First-principles data

| Compound | Symmetry | System | Functional | Remark | Result |
|---|---|---|---|---|---|
| CuAlSe₂ | P4₂/m | neutral antisite Al on the Se sublattice (Al_Se), supercell of 32 atoms | r2SCAN+D3(BJ)-ATM | - | M_tot per cell 1 Bohr magnetons; maximum local spin moment 0.087 Bohr magnetons |
| SrMgPdAg | R3m | (112̄0) facet, 11.5-Å-thick slab | PBEsol | - | work function Φ 3.41 eV |
| TiNb₃CN₃ | Pm3̄m | neutral C vacancy defect (Vac_C), vs. pure elements, 32 atoms/cell | SCAN+rVV10 | doubtful: it includes the strain energy of another functional's geometry | formation enthalpy -0.19 eV |
| MgBe₂N₂ | P3̄m1 | (101̄1) facet, 11.4-Å-thick slab | HSE06 | - | computed bandgap 3.71 eV |
| Cs₂HfCl₄Br₂ | C2/m | - | TM | doubtful: it includes the strain energy of another functional's geometry | ΔEf -2.07 eV atom⁻¹ |
| Ag5InSn | P4/mmm | neutral In vacancy, 28-atom cell | HSE06 | doubtful | N(E) within ~0.4 eV of EF 0.325 states/eV per atom |
| In₆GaP₇ | Imm2 | neutral Cu interstitial defect (Cuᵢ), supercell of 28 atoms | PBEsol | - | computed maximum bandgap in the neighbourhood of the Fermi energy 0.488 eV; computed energy of the lowest unoccupied state relative to the highest occupied state 0.000 eV |
| RbLiPdF₆ | P312 | (112̄0) facet, 5.2-Å-thick slab | PET-MAD-S 1.6 (machine-learned potential) | - | surface formation energy 0.89 J/m2 |
| NiPt₃Si₄Ge₄ | P4/mmm | - | r2SCAN | - | V/N 16.3 A^3/atom |
| Ba3ScTa2O9 | P-3m1 | H substituting for O (next to 2 Ta), 1 in 18 | PBEsol | - | N(E) within ~0.4 eV of EF 0.279 states/eV per atom |
| ScAlV2O8 | I-4m2 | - | PBEsol | - | ΔEf -2.63 eV atom⁻¹ |
| Pb₃O₄ | Pbam | Cu replacing Pb (Cu_Pb) (site 2 of 2), 1 out of 12 | r2SCAN | - | substitution energy 1.67 eV |
| InCrO₃ | Pnma | - | PET-OMat-S (machine-learned potential) | not the ground state | V/N 11.0 A^3/atom |
| IrPTe | P2₁3 | neutral Ir vacancy defect (Vac_Ir), vs. pure elements, 24 atoms/cell | PBEsol | - | formation enthalpy 4.11 eV |
| double perovskite Sr₂GdRuO₆ | - | neutral antisite Sr on the Ru sublattice (Sr_Ru), supercell of 40 atoms | r2SCAN | not the ground state | M_tot per cell 34 Bohr magnetons; maximum local spin moment 6.862 Bohr magnetons |
| PdIn | Pm3̄m | Si replacing In (Si_In), 1 out of 16 | HSEsol | - | N(E) within ~0.4 eV of EF 0.275 states/eV per atom |